{"compound": "C12H7ClFN3", "space_group": "P-1", "method": "r2SCAN+rVV10", "C45 [GPa]": 0.3, "C46 [GPa]": -0.1, "C56 [GPa]": 0.2}
{"compound": "CoReO4", "space_group": "Cmmm", "method": "r2SCAN+U", "C44 [GPa]": 75.3, "C55 [GPa]": 115, "C66 [GPa]": 36.5}
{"compound": "NdIr2Ge2", "space_group": "P4/nmm", "method": "r2SCAN", "C11 [GPa]": 237, "C12 [GPa]": 134, "C13 [GPa]": 131, "C33 [GPa]": 257, "C44 [GPa]": 65.1, "C66 [GPa]": 51.4}
{"compound": "Zr6C2ON3", "space_group": "C2/m", "method": "r2SCAN", "C46 [GPa]": 25.2}
{"compound": "In2CrSbO8", "space_group": "Cmmm", "method": "r2SCAN+U", "C44 [GPa]": 60.4, "C55 [GPa]": 131, "C66 [GPa]": 32.8}
{"compound": "Ca2Rh4AuSb3", "space_group": "P-4m2", "method": "r2SCAN", "C11 [GPa]": 132, "C12 [GPa]": 85.0, "C13 [GPa]": 113, "C33 [GPa]": 163, "C44 [GPa]": 30.0, "C66 [GPa]": 35.8}
{"compound": "Ca2RuInN", "space_group": "P4/mmm", "method": "r2SCAN", "C11 [GPa]": 141, "C12 [GPa]": 7.6, "C13 [GPa]": 53.0, "C33 [GPa]": 342, "C44 [GPa]": 58.2, "C66 [GPa]": 14.1}
{"compound": "V4Mo3Cr2", "space_group": "C2/m", "method": "r2SCAN", "C44 [GPa]": 126, "C55 [GPa]": 48.7, "C66 [GPa]": 53.7, "C15 [GPa]": -10.2, "C25 [GPa]": 11.8, "C35 [GPa]": -13.9}
{"compound": "Pd5Si", "space_group": "C2/m", "method": "r2SCAN", "C46 [GPa]": 7.6}
{"compound": "C2H7ClN4O4S", "space_group": "P-1", "method": "r2SCAN+rVV10", "C11 [GPa]": 33.5, "C12 [GPa]": 21.7, "C13 [GPa]": 15.1, "C22 [GPa]": 42.4, "C23 [GPa]": 14.5, "C33 [GPa]": 15.5}
{"compound": "YAu2Zn3", "space_group": "P6/mmm", "method": "r2SCAN", "C11 [GPa]": 171, "C12 [GPa]": 81.0, "C13 [GPa]": 76.7, "C33 [GPa]": 207, "C44 [GPa]": 44.4}
{"compound": "CsAu(IO3)4", "space_group": "C2", "method": "r2SCAN", "C46 [GPa]": -0.4}
{"compound": "Zn2Sn3O8", "space_group": "C2/m", "method": "r2SCAN", "C11 [GPa]": 152, "C12 [GPa]": 101, "C13 [GPa]": 99.1, "C22 [GPa]": 309, "C23 [GPa]": 104, "C33 [GPa]": 262}
{"compound": "Sr4PtAu3", "space_group": "Pmm2", "method": "r2SCAN", "C11 [GPa]": 64.5, "C12 [GPa]": 35.9, "C13 [GPa]": 29.6, "C22 [GPa]": 70.6, "C23 [GPa]": 37.2, "C33 [GPa]": 77.9}
{"compound": "Y3Pt2AuIn3", "space_group": "P-62m", "method": "r2SCAN", "C11 [GPa]": 171, "C12 [GPa]": 65.0, "C13 [GPa]": 88.2, "C33 [GPa]": 120, "C44 [GPa]": 58.2}
{"compound": "Cu3AgZn4", "space_group": "P4/mmm", "method": "r2SCAN", "C11 [GPa]": 202, "C12 [GPa]": 54.7, "C13 [GPa]": 124, "C33 [GPa]": 131, "C44 [GPa]": 85.9, "C66 [GPa]": 18.0}
{"compound": "Ag2ZnGa6", "space_group": "C2/m", "method": "r2SCAN", "remark": "elastically unstable", "C44 [GPa]": 14.4, "C55 [GPa]": 20.5, "C66 [GPa]": 5.2, "C15 [GPa]": -6.7, "C25 [GPa]": 6.6, "C35 [GPa]": 5.0}
{"compound": "double perovskite Ca2FeTaO6", "method": "r2SCAN+U", "C11 [GPa]": 289, "C12 [GPa]": 125, "C13 [GPa]": 110, "C22 [GPa]": 305, "C23 [GPa]": 115, "C33 [GPa]": 303}
{"compound": "Ti2Ru", "space_group": "Cmcm", "method": "r2SCAN", "C44 [GPa]": 101, "C55 [GPa]": 69.3, "C66 [GPa]": 87.8}
{"compound": "Ni7Si", "space_group": "Fm-3m", "method": "r2SCAN", "C11 [GPa]": 315, "C12 [GPa]": 179, "C44 [GPa]": 140}
{"compound": "Gd3NCl6", "space_group": "P-1", "method": "r2SCAN", "C11 [GPa]": 80.2, "C12 [GPa]": 24.8, "C13 [GPa]": 19.7, "C22 [GPa]": 71.8, "C23 [GPa]": 15.2, "C33 [GPa]": 53.9}
{"compound": "Sr2Ag2F7", "space_group": "C2/m", "method": "r2SCAN", "C11 [GPa]": 81.9, "C12 [GPa]": 37.0, "C13 [GPa]": 27.2, "C22 [GPa]": 51.7, "C23 [GPa]": 22.8, "C33 [GPa]": 26.5}
{"compound": "Bi2PdZrO6", "space_group": "C2", "method": "r2SCAN", "C46 [GPa]": 10.8}
{"compound": "LaMnB4", "space_group": "Pbam", "method": "r2SCAN", "C11 [GPa]": 409, "C12 [GPa]": 27.0, "C13 [GPa]": 78.4, "C22 [GPa]": 383, "C23 [GPa]": 80.2, "C33 [GPa]": 252}